Computed values

[rev-vdW-DF2] (110)-oriented silicon with hydrogen surface termination outside the reaction site, band of the Ge-Si stretch of SiH3 bonded to Ge (2 modes per cell) at the reacting site after the step Si2H6(g) → SiH3* + SiH3* (at two bonded surface atoms (bare Ge and bare Ge)), A_cell = 1.3 nm² (remark: not checked against measurements; the product may have lower forms): infrared intensity (per cell, field normal to the surface) = 0.0 km/mol
[DFT (PBEsol)] OH-terminated amorphous SiO₂ (4.1 OH nm⁻²), band of the bend of SiH bonded to two Cl and O (mixed with the skeletal bend at SiH bonded to two Cl and O; the higher in wavenumber of 2 such; one mode per cell) at the reacting site after the step O-H* + SiHCl3 → O-SiHCl2* + HCl, A_cell = 1.5 nm² (remark: not checked against measurements; one small patch, and a learned potential made the glass; the product may have lower forms; rough, from few k-points): infrared intensity (per cell, summed over both in-plane directions) = 150 km/mol